We ran r²SCAN on Cs4NaPu3O12 (space group Im-3m, No. 229) and found that its conduction-band density-of-states effective mass is 1.8 m_0, its CB effective density of states at room temperature is 6.1e+19 per cm³, its energy offset of the next same-spin conduction band is 0.36 eV, its energy separation to the opposite-spin conduction band minimum is 0.39 eV, its hole mass is 5.8 m_0 and its mh* (DOS) is 3.3 m_0.
When TlGaUBr6 (space group P-31c) is calculated with r2SCAN+U, the conduction-band density-of-states effective mass is 12 m_0, the CB effective density of states at room temperature is 1e+21 per cm³, the energy offset of the next same-spin conduction band is 0.00 eV, the energy separation to the opposite-spin conduction band minimum is 1.00 eV, the hole mass is 1.1 m_0 and the mh* (DOS) is 0.65 m_0.
We ran r2SCAN+rVV10 on CsLiPr2S4 (space group Cmcm, No. 63) and found that its conduction-band density-of-states effective mass is 0.73 m_0, its CB effective density of states at room temperature is 1.6e+19 per cm³, its splitting between the lowest and second-lowest conduction bands is 0.01 eV, its hole mass is 1.7 m_0, its mh* (DOS) is 3.4 m_0 and its effective density of states at the valence band edge at room temperature is 1.6e+20 per cm³.
When Y4N2S3 (space group Pnnm, No. 58) is calculated with r²SCAN, the conduction-band density-of-states effective mass is 1.2 m_0, the CB effective density of states at room temperature is 3.1e+19 per cm³, the splitting between the lowest and second-lowest conduction bands is 0.00 eV, the hole mass is 1.5 m_0, the mh* (DOS) is 3.0 m_0 and the effective density of states at the valence band edge at room temperature is 1.3e+20 per cm³.
When K4MgZnSn2 (space group C2/m, No. 12) is calculated with r²SCAN, the conduction-band density-of-states effective mass is 0.91 m_0, the CB effective density of states at room temperature is 2.2e+19 per cm³, the splitting between the lowest and second-lowest conduction bands is 0.32 eV, the hole mass is 0.95 m_0, the mh* (DOS) is 1.1 m_0 and the effective density of states at the valence band edge at room temperature is 2.8e+19 per cm³.
When TlNpSe2Cl (space group P21/m, No. 11) is calculated with r2SCAN+rVV10, the conduction-band density-of-states effective mass is 11 m_0, the CB effective density of states at room temperature is 9.3e+20 per cm³, the energy offset of the next same-spin conduction band is 0.00 eV, the hole mass is 2.4 m_0, the mh* (DOS) is 3.8 m_0 and the effective density of states at the valence band edge at room temperature is 1.9e+20 per cm³.
When glaserite-type Na3Fe(PO4)2 is calculated with r2SCAN+U, the conduction-band density-of-states effective mass is 25 m_0, the CB effective density of states at room temperature is 3.1e+21 per cm³, the energy offset of the next same-spin conduction band is 0.00 eV, the hole mass is 12 m_0, the mh* (DOS) is 11 m_0 and the effective density of states at the valence band edge at room temperature is 8.8e+20 per cm³.
When Cd2Sn2As3P (space group C2, No. 5) is calculated with r2SCAN+rVV10, the conduction-band density-of-states effective mass is 0.025 m_0, the CB effective density of states at room temperature is 9.7e+16 per cm³, the splitting between the lowest and second-lowest conduction bands is 1.30 eV, the hole mass is 0.31 m_0, the mh* (DOS) is 0.40 m_0 and the effective density of states at the valence band edge at room temperature is 6.3e+18 per cm³.
When La2NiRuO6 (space group P21/c) is calculated with r2SCAN+U, the conduction-band density-of-states effective mass is 1.2 m_0, the CB effective density of states at room temperature is 3.5e+19 per cm³, the energy offset of the next same-spin conduction band is 0.11 eV, the energy separation to the opposite-spin conduction band minimum is 1.28 eV, the hole mass is 3.6 m_0 and the mh* (DOS) is 2.9 m_0.
When M'-LuTaO4 (space group P2/c) is calculated with r²SCAN, the conduction-band density-of-states effective mass is 3.7 m_0, the CB effective density of states at room temperature is 1.8e+20 per cm³, the splitting between the lowest and second-lowest conduction bands is 0.11 eV, the hole mass is 2.7 m_0, the mh* (DOS) is 3.8 m_0 and the effective density of states at the valence band edge at room temperature is 1.9e+20 per cm³.
When PbZrV2O8 (space group P-3m1, No. 164) is calculated with r²SCAN, the conduction-band density-of-states effective mass is 3.9 m_0, the CB effective density of states at room temperature is 1.9e+20 per cm³, the splitting between the lowest and second-lowest conduction bands is 0.00 eV, the hole mass is 1.9 m_0, the mh* (DOS) is 5.5 m_0 and the effective density of states at the valence band edge at room temperature is 3.2e+20 per cm³.
When Sr6(BP4O16)(PO4) (space group I-4c2) is calculated with r²SCAN, the conduction-band density-of-states effective mass is 0.57 m_0, the CB effective density of states at room temperature is 1.1e+19 per cm³, the splitting between the lowest and second-lowest conduction bands is 1.09 eV, the hole mass is 34 m_0, the mh* (DOS) is 15 m_0 and the effective density of states at the valence band edge at room temperature is 1.4e+21 per cm³.
We ran r2SCAN+rVV10 on CsTl3Br8 (space group P-3m1, No. 164) and found that its conduction-band density-of-states effective mass is 0.54 m_0, its CB effective density of states at room temperature is 1e+19 per cm³, its splitting between the lowest and second-lowest conduction bands is 0.92 eV, its hole mass is 7.5 m_0, its mh* (DOS) is 9.0 m_0 and its effective density of states at the valence band edge at room temperature is 6.8e+20 per cm³.
When Bi3Mn4O12(NO3) (space group P312, No. 149) is calculated with r2SCAN+U+rVV10, the conduction-band density-of-states effective mass is 5.8 m_0, the CB effective density of states at room temperature is 3.5e+20 per cm³, the energy offset of the next same-spin conduction band is 0.00 eV, the hole mass is 1.2 m_0, the mh* (DOS) is 1.1 m_0 and the effective density of states at the valence band edge at room temperature is 2.7e+19 per cm³.
When NaMnPaSe4 (space group Imma, No. 74) is calculated with r2SCAN+rVV10, the conduction-band density-of-states effective mass is 16 m_0, the CB effective density of states at room temperature is 1.6e+21 per cm³, the energy offset of the next same-spin conduction band is 0.00 eV, the hole mass is 2.0 m_0, the mh* (DOS) is 5.9 m_0 and the effective density of states at the valence band edge at room temperature is 3.6e+20 per cm³.
When Ba2ZnPuS5 (space group Cmc21, No. 36) is calculated with r2SCAN+rVV10, the conduction-band density-of-states effective mass is 7.2 m_0, the CB effective density of states at room temperature is 4.8e+20 per cm³, the energy offset of the next same-spin conduction band is 0.00 eV, the energy separation to the opposite-spin conduction band minimum is 1.34 eV, the hole mass is 3.3 m_0 and the mh* (DOS) is 2.6 m_0.
When MnGeTeO6 (space group P-31c, No. 163) is calculated with r2SCAN+U, the conduction-band density-of-states effective mass is 0.38 m_0, the CB effective density of states at room temperature is 5.8e+18 per cm³, the energy offset of the next same-spin conduction band is 1.08 eV, the hole mass is 19 m_0, the mh* (DOS) is 27 m_0 and the effective density of states at the valence band edge at room temperature is 3.5e+21 per cm³.
When BaSrSn2Se4 (space group P2/m, No. 10) is calculated with r2SCAN+rVV10, the conduction-band density-of-states effective mass is 0.30 m_0, the CB effective density of states at room temperature is 4.1e+18 per cm³, the splitting between the lowest and second-lowest conduction bands is 0.87 eV, the hole mass is 0.50 m_0, the mh* (DOS) is 0.70 m_0 and the effective density of states at the valence band edge at room temperature is 1.5e+19 per cm³.
When CoSn3(PO4)4 (space group Pm, No. 6) is calculated with r2SCAN+U, the conduction-band density-of-states effective mass is 1.1 m_0, the CB effective density of states at room temperature is 2.8e+19 per cm³, the energy offset of the next same-spin conduction band is 0.60 eV, the hole mass is 2.0 m_0, the mh* (DOS) is 3.5 m_0 and the effective density of states at the valence band edge at room temperature is 1.7e+20 per cm³.
We ran r²SCAN on Dy2Te4O11 (space group C2/c, No. 15) and found that its conduction-band density-of-states effective mass is 4.3 m_0, its CB effective density of states at room temperature is 2.2e+20 per cm³, its splitting between the lowest and second-lowest conduction bands is 0.00 eV, its hole mass is 2.3 m_0, its mh* (DOS) is 2.6 m_0 and its effective density of states at the valence band edge at room temperature is 1.1e+20 per cm³.
When Y2Ag2SeS3 (space group Cm, No. 8) is calculated with r²SCAN, the conduction-band density-of-states effective mass is 0.48 m_0, the CB effective density of states at room temperature is 8.4e+18 per cm³, the splitting between the lowest and second-lowest conduction bands is 0.25 eV, the hole mass is 0.66 m_0, the mh* (DOS) is 0.64 m_0 and the effective density of states at the valence band edge at room temperature is 1.3e+19 per cm³.
We ran r²SCAN on Pb2SnF8 (space group C2/m, No. 12) and found that its conduction-band density-of-states effective mass is 2.2 m_0, its CB effective density of states at room temperature is 7.9e+19 per cm³, its splitting between the lowest and second-lowest conduction bands is 1.71 eV, its hole mass is 2.4 m_0, its mh* (DOS) is 5.6 m_0 and its effective density of states at the valence band edge at room temperature is 3.3e+20 per cm³.
We ran r²SCAN on Ca2V2O7(O2) (space group C2/c, No. 15) and found that its conduction-band density-of-states effective mass is 22 m_0, its CB effective density of states at room temperature is 2.5e+21 per cm³, its energy offset of the next same-spin conduction band is 0.15 eV, its hole mass is 5.6 m_0, its mh* (DOS) is 9.4 m_0 and its effective density of states at the valence band edge at room temperature is 7.3e+20 per cm³.
When Na4HgSb2 (space group R-3m, No. 166) is calculated with r2SCAN+rVV10, the conduction-band density-of-states effective mass is 1.9 m_0, the CB effective density of states at room temperature is 6.6e+19 per cm³, the splitting between the lowest and second-lowest conduction bands is 1.01 eV, the hole mass is 0.94 m_0, the mh* (DOS) is 2.1 m_0 and the effective density of states at the valence band edge at room temperature is 7.8e+19 per cm³.
When Cs3RbCd2H8 (space group P-3m1, No. 164) is calculated with r²SCAN, the conduction-band density-of-states effective mass is 1.4 m_0, the CB effective density of states at room temperature is 4.2e+19 per cm³, the splitting between the lowest and second-lowest conduction bands is 0.20 eV, the hole mass is 1.5 m_0, the mh* (DOS) is 1.8 m_0 and the effective density of states at the valence band edge at room temperature is 5.9e+19 per cm³.
When K2NaPaBr8 (space group P2/m, No. 10) is calculated with r2SCAN+rVV10, the conduction-band density-of-states effective mass is 27 m_0, the CB effective density of states at room temperature is 3.4e+21 per cm³, the splitting between the lowest and second-lowest conduction bands is 0.22 eV, the hole mass is 13 m_0, the mh* (DOS) is 12 m_0 and the effective density of states at the valence band edge at room temperature is 1e+21 per cm³.
When YbRhF6 (space group Fm-3m, No. 225) is calculated with r²SCAN, the conduction-band density-of-states effective mass is 22 m_0, the CB effective density of states at room temperature is 2.7e+21 per cm³, the energy offset of the next same-spin conduction band is 2.19 eV, the energy separation to the opposite-spin conduction band minimum is 2.22 eV, the hole mass is 10 m_0 and the mh* (DOS) is 21 m_0.
When Rb4IrO5 (space group I4, No. 79) is calculated with r²SCAN, the conduction-band density-of-states effective mass is 3.0 m_0, the CB effective density of states at room temperature is 1.3e+20 per cm³, the energy offset of the next same-spin conduction band is 0.11 eV, the hole mass is 23 m_0, the mh* (DOS) is 17 m_0 and the effective density of states at the valence band edge at room temperature is 1.8e+21 per cm³.
We ran r²SCAN on rhombohedral In2O3 and found that its conduction-band density-of-states effective mass is 0.19 m_0, its CB effective density of states at room temperature is 2.1e+18 per cm³, its splitting between the lowest and second-lowest conduction bands is 4.29 eV, its hole mass is 3.4 m_0, its mh* (DOS) is 16 m_0 and its effective density of states at the valence band edge at room temperature is 1.5e+21 per cm³.
When K5TiCl8 (space group Cmmm) is calculated with r2SCAN+U+rVV10, the conduction-band density-of-states effective mass is 7.7 m_0, the CB effective density of states at room temperature is 5.4e+20 per cm³, the energy offset of the next same-spin conduction band is 0.00 eV, the energy separation to the opposite-spin conduction band minimum is 0.65 eV, the hole mass is 30 m_0 and the mh* (DOS) is 8.7 m_0.
We ran r2SCAN+rVV10 on Rb2Au2ZrTe4 (space group C222, No. 21) and found that its conduction-band density-of-states effective mass is 0.69 m_0, its CB effective density of states at room temperature is 1.4e+19 per cm³, its splitting between the lowest and second-lowest conduction bands is 0.52 eV, its hole mass is 0.80 m_0, its mh* (DOS) is 0.99 m_0 and its effective density of states at the valence band edge at room temperature is 2.5e+19 per cm³.
When In2NpCl3F3 (space group Amm2, No. 38) is calculated with r²SCAN, the conduction-band density-of-states effective mass is 22 m_0, the CB effective density of states at room temperature is 2.5e+21 per cm³, the energy offset of the next same-spin conduction band is 0.00 eV, the energy separation to the opposite-spin conduction band minimum is 0.97 eV, the hole mass is 0.71 m_0 and the in-plane hole effective mass is 0.64 m_0.